DFT results

HSE06 on r2SCAN+rVV10 geometries predicts that an anatase TiO$_{2}$ supercell of 8 formula units with 4 Sc and 4 Ta substituting for Ti (most favorable arrangement found, no external stress) (remark: the same calculation in r2SCAN+rVV10 missed its lab check; these methods wrongly put other TiO2 phases below rutile) has an energy relative to rutile of -57.6 meV per formula unit.
HSE06 on r2SCAN+rVV10 geometries gives anatase TiO2 with 2 In for Ti and 2 interstitial Li in 8 formula units (lowest arrangement found, stress-free) (remark: the same calculation in r2SCAN+rVV10 missed its lab check; these methods wrongly put other TiO2 phases below rutile) an energy relative to rutile of 6.5 meV per formula unit.
LDA predicts that brookite TiO2 with 2 Ce for Ti in 8 formula units (one quasi-random cell, stress-free) (remark: the same calculation in r2SCAN+rVV10 missed its lab check; the rutile cell is partly reconstructed; these methods wrongly put other TiO2 phases below rutile; the brookite cell's phonons weren't tested) has an energy relative to rutile of -31.8 meV per formula unit.
r2SCAN+rVV10 predicts that gallium-doped TiO$_{2}$ anatase (2 Ga in place of titanium and 1 vacant oxygen site in 8 formula units) (most favorable arrangement found, no external stress) (remark: this method missed its lab check; the anatase cell is probably only metastable; these methods wrongly put other TiO2 phases below rutile) has an energy relative to rutile of -11.5 meV per formula unit.
PBEsol gives an anatase TiO$_{2}$ supercell of 8 formula units with 1 Ga substituting for Ti and 1 Cl for O (most favorable arrangement found, no external stress) (remark: the same calculation in r2SCAN+rVV10 missed its lab check; these methods wrongly put other TiO2 phases below rutile) an energy relative to rutile of -1.4 meV per formula unit.
HSE06 on r2SCAN+rVV10 geometries predicts that α-PbO$_{2}$-type TiO$_{2}$ with 3 Ga and 3 Ta both substituting for Ti per 8 formula units (1 SQS cell, stress = 0) (remark: the same calculation in r2SCAN+rVV10 missed its lab check; these methods wrongly put other TiO2 phases below rutile; the α-PbO2-type cell's phonons weren't tested) has an energy relative to rutile of 2.7 meV per formula unit.
r2SCAN+rVV10 predicts that an anatase TiO$_{2}$ supercell of 16 formula units with 1 Al substituting for Ti and 1 F for O (most favorable arrangement found, no external stress) (remark: this method missed its lab check; these methods wrongly put other TiO2 phases below rutile) has an energy relative to rutile of 13.6 meV per formula unit.
PBEsol gives Sn-substituted brookite TiO$_{2}$ (2 Sn replacing Ti per 8 formula units) (1 SQS cell, stress = 0) (remark: the same calculation in r2SCAN+rVV10 missed its lab check; these methods wrongly put other TiO2 phases below rutile; the brookite cell's phonons weren't tested) an energy relative to rutile of -1.4 meV per formula unit.
r2SCAN+rVV10 gives an α-PbO$_{2}$-type TiO$_{2}$ supercell (8 formula units) containing 1 S on the O sublattice (unstressed) (remark: this method missed its lab check; functionals give different forms of the α-PbO2-type cell; these methods wrongly put other TiO2 phases below rutile; the α-PbO2-type cell's phonons weren't tested) an energy relative to rutile of -24.3 meV per formula unit.
LDA gives brookite TiO2 with 4 Al for Ti and 4 Sb for Ti in 8 formula units (lowest arrangement found, stress-free) (remark: the same calculation in r2SCAN+rVV10 missed its lab check; these methods wrongly put other TiO2 phases below rutile; the brookite cell's phonons weren't tested) an energy relative to rutile of 136.2 meV per formula unit.
LDA predicts that an anatase TiO$_{2}$ supercell of 16 formula units with 1 Ca substituting for Ti and 2 F for O (most favorable arrangement found, no external stress) (remark: the same calculation in r2SCAN+rVV10 missed its lab check; the rutile cell can't hold a distortion that may lower it; these methods wrongly put other TiO2 phases below rutile) has an energy relative to rutile of -44.2 meV per formula unit.
LDA gives an anatase TiO$_{2}$ supercell of 8 formula units with 1 Mg substituting for Ti and 2 F for O (most favorable arrangement found, no external stress) (remark: the same calculation in r2SCAN+rVV10 missed its lab check; these methods wrongly put other TiO2 phases below rutile) an energy relative to rutile of 26.5 meV per formula unit.